Computed values

crystal; case; method; remark; infrared intensity (per cell, field normal to the surface) [km/mol]
OH-terminated amorphous SiO2 (4.1 OH nm⁻²); "band of the Si-O stretch of OH bonded to Si (the lower in wavenumber of 2 such; one mode per cell) at the reacting site before the step O-H* + O-SiCl3* → (O)2SiCl2* + HCl (earlier: SiCl4 binds at O-H and loses Cl as HCl), 1.5 nm² supercell"; GGA-PBEsol; "not checked against measurements; one small patch, and a learned potential made the glass"; 8.8